DFT results

Calculations on SiC in F4̄3m (stretched equally in all directions within (110), thickness unconstrained) with r²SCAN yield a distance between the Si-C neighbours that the load stretches most (at 10% biaxial strain) of 2.075 Å, a distance between the Si-C neighbours that the load stretches most (at 12% biaxial strain) of 2.120 Å, a distance between the Si-C neighbours that the load stretches most (at 14% biaxial strain) of 2.168 Å, a distance between the Si-C neighbours that the load stretches most (at 16% biaxial strain) of 2.219 Å, a distance between the Si-C neighbours that the load stretches most (at 18% biaxial strain) of 2.274 Å and a distance between the Si-C neighbours that the load stretches most (at 20% biaxial strain) of 2.332 Å.